Compound & System & Functional & Remark & qB(reacting O, TS) from Bader charge analysis [e] & qB(reacting Si, TS) from Bader charge analysis [e] & qB(reacting Ta, TS) from Bader charge analysis [e] & qB(reacting N, TS) from Bader charge analysis [e] \\
\hline
amorphous SiO2 with 4.1 OH per nm² & reaction O-[C4H12NSi]* + Ta(NMe2)5 → O-Ta(NMe2)4* + [C4H12NSi]NMe2 (Ta(NMe2)5 = pentakis(dimethylamido)tantalum) at a full inhibitor layer of bis(dimethylamino)dimethylsilane (bound by SiMe2(NMe2)2 + H* → SiC4H12N* + C2H7N; 2.1 per nm²), 1.45 nm² cell & r²SCAN+rVV10 & an unconfirmed saddle; one patch of a glass that a learned potential made; the slab has a lower form & -1.66 & 2.94 & 2.64 & -1.20 \\